With r²SCAN ΔSCF, we obtain for a Ga atom (neighbours O at 1.80, 1.81, 1.85, 2.14 and 2.23 Å; nearest metal Ga at 3.05 Å; 2.61 Å from the defect) at interstitial H (charge +1; as a hydroxyl; nearest metals Ga at 2.3 Å, Ga at 2.6 Å, In at 2.8 Å, In at 3.1 Å and In at 3.1 Å) in amorphous phase of InGaZnO₄ (3 K/ps quench) (remark: not checked against measurements; a learned potential made the glass; without the cell's charged background, about 0.2 eV higher per unit of positive charge) a Ga 2p binding energy relative to the average for gallium in the defect-free film of -0.27 eV.